Calculated properties

r2SCAN+rVV10 predicts that Im-3m Li(100) on Pm-3m ZrRh3(100) has an ideal work of separation of 2.88 J/m2, a minimum interfacial distance of 2.53 Å and a Φ(Li) − Φ(ZrRh₃) of -1.81 eV.
r2SCAN+rVV10 gives Ba₂OTe (001) (P4/nmm) with a Fe (110) (Im3̄m) overlayer a minimum interfacial distance of 2.88 Å and an interfacial dipole energy of 3.06 eV.
r2SCAN+rVV10 gives P2/c LuTaO4(010) on Fd-3m Si(111) a minimum interfacial distance of 1.71 Å.
r2SCAN with HSE06 band edges gives the interface between Pd and InGaP₂ (110) (remark: this method failed a lab check: a barrier's change between two contacts on one III–V crystal; this method failed a lab check: a barrier's change between two nitrides or other such compounds on Si or Ge) a ΦBn of 0.954 eV and a ΦBp of 0.779 eV.
r2SCAN+rVV10 with HSE06 band edges gives PbTe (100) (Fm3̄m) deposited on BaTe (100) (Fm3̄m) a VBO (PbTe − BaTe) of 0.604 eV and a CBO (PbTe − BaTe) of -1.05 eV.
r2SCAN+rVV10 predicts that Fe (110) (Im3̄m) with a Pa (110) (I4/mmm) overlayer has an ideal work of separation of 4.02 J/m2, a minimum interfacial distance of 2.45 Å and a Φ(Pa) − Φ(Fe) of -1.42 eV.
r2SCAN+rVV10 predicts that WO₃ (001) (P4/nmm) with a SrTiO₃ (100) (Pm3̄m) overlayer has a minimum interfacial distance of 2.74 Å.
r2SCAN+rVV10 gives HgCdTe₂ (001) (P4̄m2) [zincblende (100)] with a NbN (101̄2) (P6̄m2) overlayer, lattice match 2 a minimum interfacial distance of 2.74 Å and an interfacial dipole energy of -0.352 eV.
r2SCAN+rVV10 predicts that BP (110) (F4̄3m) with a CuInSe₂ (110) (I4̄2d) overlayer has an ideal work of separation of 1.02 J/m2, a minimum interfacial distance of 2.07 Å and an interfacial dipole energy of -0.676 eV.
r2SCAN+rVV10 gives Ru (101̄1) (P6₃/mmc) with an YZn (100) (Pm3̄m) overlayer an ideal work of separation of 4.21 J/m2, a minimum interfacial distance of 2.44 Å and a Φ(YZn) − Φ(Ru) of -0.674 eV.
r2SCAN+rVV10 with HSE06 band edges gives CdI2 on PtS2 (remark: this method failed a lab check: barrier for holes) a VBO (PtS₂ − CdI₂) of -0.184 eV.
r2SCAN+rVV10 gives Li₂O (111) (Fm3̄m) with a ZnPdF₆ (011̄2) (R3̄) overlayer an ideal work of separation of 0.864 J/m2, a minimum interfacial distance of 1.93 Å and an interfacial dipole energy of 3.76 eV.